Calculated properties

[DFT-PBEsol] Fe4Pt3Ni7 in P4/mmm, Mn substituting for Ni (site 1 of 4), 7.14% Mn: a = 2.599 Å, lattice parameter c = 24.59 Å, mean dopant-site bond length (CN = 12) = 2.619 Å, relative change in volume per atom = 0.581 %
[DFT-HSE06] AuH2Li in No. 166, (10-10)-oriented surface, thickness t = 9.1 Å: ionization potential (IP) = 4.62 eV
[DFT-r2SCAN] AuGaMg6, (100)-oriented film, thickness ≈ 7 Å, indexed as {110} in the underlying tetragonal cell: calculated E_gap = 0.00 eV
[DFT-HSE06] K2Li2Te4Zr in No. 21, Sc incorporated on the Zr sublattice (ScZr), sublattice concentration 1/4: calculated largest E_g near the Fermi energy = 2.023 eV, largest single-site spin moment (m_max) = 0.161 μ_B
[DFT-r2SCAN] AlCZr2 in No. 166, (11-20)-oriented surface, thickness t = 4.9 Å: density of states within about 0.2 eV of the Fermi energy = 0.718 states/eV per atom
[GAM] cadmium monosulfide (CdS) in No. 160: calculated lowest direct bandgap = 1.549 eV [experimental value: CdS (wurtzite, P63mc): band gap 2.45 eV (direct)]
[TPSS] In2Ag12AlGa in I4/mmm: E_f = -0.05 eV per atom
[TASK] ilmenite-type MgGeO3 in R-3: optical transition energy (median) = 13.39 eV
[SCAN+rVV10] InAl4P2As3 in I-4m2, neutral Al-on-As antisite (next to 4 Al), 30-atom cell: cell spin magnetic moment = 2 μ_B, largest single-site spin moment (m_max) = 0.170 μ_B
[DFT-r2SCAN] CaFe2Si2 in I4/mmm, (101) surface, 10.8 Å film: density of states within about 0.2 eV of the Fermi energy = 0.344 states/eV per atom, spin polarization P close to the Fermi level = 27.95 %, largest single-site spin moment (m_max) = 2.270 μ_B
[DFT-PBEsol] CsAu2P in Cmcm (remark: doubtful): effective mass of electrons = 0.45 m_e
[DFT-HSE06] Pb3Se5Sn2, (010)-oriented film, ~9 Å thick ({100} of the parent cubic lattice), outermost Sn replaced by Mg: conduction band minimum below the vacuum level = 3.75 eV
[HSEsol] AgCuNiSn in No. 40, (010)-oriented surface, thickness t = 13.4 Å: density of states within about 0.2 eV of the Fermi energy = 0.339 states/eV per atom
[r2SCAN+SOC] MoPdTiZr in No. 216: density of states within about 0.2 eV of the Fermi energy = 0.435 states/eV per atom, mean Fermi velocity ⟨v_F⟩ = 3.743 10⁵ m/s
[AM05] CoNiV4Se8 in P-1 (remark: doubtful: the average over energy may be far from the value at the Fermi level itself, and can even change the other way): density of states within about 0.4 eV of the Fermi energy = 0.813 states/eV per atom
[HISS] HfFe4Ge6 in I-42m: calculated lowest direct bandgap = 1.080 eV, harmonic mean of the directional hole effective masses = 0.949 m_e
[DFT-PBEsol] Sr4TaNb3O14 in Amm2 (remark: doubtful): harmonic mean of the directional hole effective masses = 2.910 m_e
[DFT-HSE06] aluminium tetraoxycarbide (Al4CO4) in No. 36, Cr incorporated on the Al sublattice (CrAl) (site 2 of 3), sublattice concentration 1/24: a = 5.780 Å, lattice parameter b = 8.551 Å, lattice parameter c = 9.101 Å, mean dopant-site bond length (CN = 4) = 1.942 Å, relative change in volume per atom = 0.846 %
[PET-OMat-S (machine-learned potential)] AlV7 in No. 65, neutral Al monovacancy (v_Al), aluminum-rich, 32 atoms/cell: defect formation energy = 3.08 eV
[DFT-PBEsol] ordered HgSe0.125Te0.875 in No. 111: compression modulus = 43 GPa
[MS-B86bl] YIrO5 in C2/c, S substituting for O (site 1 of 3), 1 in 20: density of states within about 0.4 eV of the Fermi energy = 0.595 states/eV per atom
[r2SCAN+SOC] Au2Mg2Y in No. 139, Cu incorporated on the Au sublattice (CuAu), sublattice concentration 1/10: density of states within about 0.4 eV of the Fermi energy = 0.507 states/eV per atom
[BEEF-vdW] Au2LuPd2 in No. 12 (remark: doubtful: it includes the strain energy of another functional's geometry): E_f = -0.61 eV per atom
[DFT (LDA)] CuS4Sn2 in No. 227, neutral S monovacancy (VS), 28-atom host supercell, chemical potentials taken from the elemental phases (remark: doubtful: it includes the strain energy of another functional's geometry): defect formation energy = 1.61 eV
[DFT-HSE06] HgSTeZn in No. 24, neutral Zn monovacancy (VZn), 32-atom host supercell, chemical potentials taken from the elemental phases: defect formation energy = 2.46 eV
[DFT-PBEsol] As3STe4Y8 in No. 166, neutral Y monovacancy (VY) (next to 2 As, 1 S and 3 Te), 32-atom simulation cell: density of states within about 0.4 eV of the Fermi energy = 0.340 states/eV per atom
[DFT (LDA)] A15 SnTa3, Lu incorporated on the Sn sublattice (LuSn), sublattice concentration 1/8 (remark: doubtful: it includes the strain energy of another functional's geometry): energy of substitution = 1.38 eV
[EV93] CdInPSe in No. 160, (11-20)-oriented surface, thickness t = 8.4 Å: ionization potential (IP) = 5.23 eV
[TASK] CaZrSi2O7 in C2, B substituting for Si, 1 in 6: cell spin magnetic moment = 1 μ_B, largest single-site spin moment (m_max) = 0.691 μ_B
[DFT (LDA)] NiCu in P63/mmc, (10-10) surface, 6.4 Å film (remark: doubtful: it includes the strain energy of another functional's geometry): E_surf = 2.61 J/m²
[PBEsol+DMFT] CoGe3La in No. 107, (100)-oriented surface, thickness t = 4.3 Å: largest long-lived d-shell local moment in the paramagnetic state = 0.547 μ_B, largest unscreened (instantaneous) d-shell local moment = 1.479 μ_B, quasiparticle mass renormalization = 1.500
[DFT-PBEsol] Sc3CAs in Cmcm, (100) surface, 5.3 Å film: electron work function = 3.09 eV